Computed values

| crystal | case | functional | remark | In 3d core-level shift (CLS) from the mean In binding energy in the pristine film [eV] |
|---|---|---|---|---|
| amorphous In-Ga oxide (In:Ga = 1:2) | In atom (with a share of the trapped electrons; neighbours O at 2.14, 2.15, 2.18 and 2.32 Å; nearest metal Ga at 2.68 Å; 4.67 Å from the defect) at an O vacancy holding one H (charge -1; as H on metal; the missing O was bonded to 3 Ga; nearest metals Ga at 2.0 Å, Ga at 2.0 Å, Ga at 2.6 Å, In at 3.2 Å and Ga at 3.3 Å) | LAK ΔSCF on r2SCAN geometries | not checked against measurements; a learned potential made the glass; metals trap two of the electrons, and in HSE06 such forms are almost never as stable as charge +1; without the cell's charged background, about 0.2 eV higher per unit of positive charge | -0.69 |
| amorphous mixed oxide of indium, gallium and zinc in the atomic proportions 5:1:3 | In atom (with a share of the trapped electrons; neighbours O at 2.13, 2.18 and 2.29 Å; nearest metal Zn at 2.63 Å; 2.85 Å from the defect) at interstitial H (charge -1; as a hydroxyl; nearest metals Ga at 2.3 Å, Zn at 2.4 Å, In at 2.7 Å, Zn at 2.8 Å and In at 2.9 Å) | HSE06 ΔSCF on r2SCAN geometries | not checked against measurements; a learned potential made the glass; it may ionize in a larger cell; metals trap two of the electrons, and in HSE06 such forms are almost never as stable as charge +1; includes a lasting rearrangement of the glass; without the cell's charged background, about 0.2 eV higher per unit of positive charge | -0.81 |
| amorphous In-Zn oxide (In:Zn = 1:1) | In atom (neighbours O at 2.06, 2.11, 2.14, 2.26 and 2.38 Å; nearest metal In at 3.37 Å; 3.55 Å from the defect) at an O vacancy (charge +2; the missing O was bonded to 4 In; nearest metals In at 2.3 Å, In at 2.5 Å, In at 2.7 Å, In at 2.8 Å and Zn at 3.1 Å) | LAK ΔSCF on r2SCAN geometries | not checked against measurements; a learned potential made the glass; includes a lasting rearrangement of the glass; without the cell's charged background, about 0.2 eV higher per unit of positive charge | 0.50 |
| amorphous indium zinc oxide with an atomic In:Zn ratio of 5:1 | In atom (neighbours O at 2.11, 2.15, 2.15 and 2.27 Å; H at 1.83 Å; nearest metal Zn at 3.12 Å; 1.83 Å from the defect) at an O vacancy holding one H (charge +1; as H on metal; the missing O was bonded to 3 In; nearest metals In at 2.0 Å, In at 2.3 Å, In at 2.3 Å, Zn at 3.0 Å and In at 3.4 Å) | HSE06 ΔSCF on r2SCAN geometries | not checked against measurements; a learned potential made the glass; without the cell's charged background, about 0.2 eV higher per unit of positive charge | 0.37 |
| amorphous mixed oxide of indium, gallium and zinc in the atomic proportions 3:2:1 | In atom (neighbours O at 2.13, 2.15, 2.16, 2.20 and 2.22 Å; H at 1.88 Å; nearest metal Ga at 3.08 Å; 1.88 Å from the defect) at an O vacancy holding two H (charge +2; as one H on metal and a hydroxyl; the missing O was bonded to 2 In and 1 Ga; nearest metals In at 2.0 Å, In at 2.1 Å, Ga at 2.8 Å, Ga at 3.0 Å and Ga at 3.4 Å) | LAK ΔSCF on r2SCAN geometries | not checked against measurements; a learned potential made the glass; without the cell's charged background, about 0.2 eV higher per unit of positive charge | -0.14 |
| amorphous indium gallium oxide with an atomic In:Ga ratio of 2:1 | In atom (with a share of the trapped electrons; neighbours O at 2.12, 2.19, 2.20 and 2.27 Å; nearest metal In at 2.77 Å; 3.79 Å from the defect) at interstitial H (charge -1; as a hydroxyl; nearest metals In at 2.4 Å, In at 2.5 Å, In at 2.5 Å, In at 2.6 Å and Ga at 3.0 Å) | LAK ΔSCF on r2SCAN geometries | not checked against measurements; a learned potential made the glass; metals trap two of the electrons, and in HSE06 such forms are almost never as stable as charge +1; includes a lasting rearrangement of the glass; without the cell's charged background, about 0.2 eV higher per unit of positive charge | -0.56 |
| amorphous mixed oxide of indium, gallium and zinc in the atomic proportions 3:1:1 | In atom (neighbours O at 2.10, 2.21, 2.23, 2.35 and 2.40 Å; H at 1.81 Å; nearest metal Zn at 2.95 Å; 1.81 Å from the defect) at an O vacancy with one H 2.2 Å away (charge -1; as H on metal; the missing O was bonded to 2 In and 1 Zn; the metals nearest to the vacant site are In at 1.6 Å, Zn at 1.7 Å, In at 2.4 Å, Ga at 3.3 Å and In at 3.5 Å) | HSE06 ΔSCF on r2SCAN geometries | not checked against measurements; a learned potential made the glass; it may ionize in a larger cell; metals trap two of the electrons, and in HSE06 such forms are almost never as stable as charge +1; without the cell's charged background, about 0.2 eV higher per unit of positive charge | -0.16 |
| amorphous indium zinc oxide with an atomic In:Zn ratio of 1:3 | In atom (with a share of the trapped electrons; neighbours O at 2.10, 2.13, 2.26, 2.36 and 2.36 Å; nearest metal Zn at 3.00 Å; 2.18 Å from the defect) at an O vacancy (charge 0; the missing O was bonded to 2 In and 2 Zn; nearest metals Zn at 1.8 Å, In at 2.2 Å, In at 2.2 Å, Zn at 2.4 Å and Zn at 3.1 Å) | LAK ΔSCF on r2SCAN geometries | not checked against measurements; a learned potential made the glass; it may ionize in a larger cell | 0.09 |